Simulation summary

We ran MACE-MPA-0 (machine-learned potential) on Cu3 S4 Sb1 (I-43m, #217) and found that its lowest Γ-point phonon frequency excluding acoustic modes (imaginary reported as negative) is -137.4 1/cm.
When O6 P1 Pb2 Sb1 (Fm-3m, #225) is calculated with optB86b-vdW (remark: doubtful: it includes the strain energy of another functional's geometry), the heat of formation is -1.49 eV atom⁻¹.